Calculated properties

wurtzite AlN in P63mc, Li on Al's site next to interstitial H, charge 0, spin 1/2, about Cs symmetry, nucleus: Al with 4 N at 1.87 to 1.89 Å, 1.89 Å from the atom with the most spin, mean of 2 alike by r2SCAN on HSE06 geometries => ²⁷Al quadrupolar coupling constant 3.40 MHz, spin-up minus spin-down electron count in the atom's Voronoi cell -0.004 electrons
alpha-alumina, point defect Ir_i, charge -2, spin 1/2, about C1 symmetry, nucleus: Al with 4 O at 1.76 to 1.90 Å and 1 Ir at 2.25 Å, 2.25 Å from the atom with the most spin by HSE (remark: a lower, rearranged state exists) => ²⁷Al quadrupolar coupling constant 8.26 MHz, η 0.25, spin-up minus spin-down electron count in the atom's Voronoi cell 0.000 electrons, spin-up minus spin-down s occupation in the atom's PAW sphere -0.001 electrons, integrated p spin density inside the atomic PAW sphere -0.002 electrons